DFT results

Formula & Space group & Functional & Result & measured \\
\hline
MnZnSe₂ & P-6m2, #187 & GGA-PBEsol & density 5.119 g/cc; mean distance to the closest neighbouring atom 2.495 Å; lattice parameter along the a axis 4.321 Å; lattice parameter c 5.581 Å; Se-site bond length averaged over the 5 nearest neighbours 2.613 Å & Zn0.5Mn0.5Se (alloy, wurtzite, P63mc): density 4.7869 g/cm³ (X-ray density, X-ray diffraction) \\
Nb₄WSi₅ & R-3m, #166 & r²SCAN & density 6.931 g/cc; mean distance to the closest neighbouring atom 2.543 Å; lattice parameter along the a axis 3.621 Å; lattice parameter c 44.04 Å; Nb-site bond length averaged over the 6 nearest neighbours 2.570 Å & - \\
Cu₂GaAlO₄ & C2/m, #12 & r²SCAN & density 5.719 g/cc; mean distance to the closest neighbouring atom 1.881 Å; lattice parameter along the a axis 11.51 Å; b lattice parameter 2.906 Å; lattice parameter c 5.050 Å; β (conventional cell) 98.38 degrees & - \\
Pb₂HfSnO₆ & P4/mmm, #123 & GGA-PBEsol & density 9.792 g/cc; mean distance to the closest neighbouring atom 2.207 Å; lattice parameter along the a axis 4.103 Å; lattice parameter c 8.133 Å; Pb-site bond length averaged over the 12 nearest neighbours 2.893 Å & - \\